DFT results

DFT-r2SCAN predicts that the arsenic vacancy near the interface between HfO2 and In-terminated InAs(001) (site 1.9 Å inside InAs from interface 1, where the upper (001) face of InAs, terminated by cations, meets HfO2, with 4 In nearest neighbours) (remark: one site in one model; shallow levels aren't counted) has a stable charge across the gap of InAs of 1 e.